First-principles data

formula & space group & system & theory & remark & result \\
\hline
Ni$_3$Co$_3$Fe$_2$ & Pmmm & -2.4% uniaxial strain along [100] & MEAM (force field) & - & atomic volume 11.2 Å3/atom \\
ordered HgS$_{0.875}$Se$_{0.125}$ & P3m1 & - & PW91 & doubtful: it includes the strain energy of another functional's geometry & formation energy -0.13 eV per atom \\
InF$_3$ & Pm$\bar{3}$m & -3% biaxial strain in the (110) plane & DFT (LDA) & - & electron effective mass 0.41 m0 \\
CdCaO$_2$ & P4/mmm & - & LAK & without LO-TO splitting & highest Γ-point phonon frequency 413 cm^-1 \\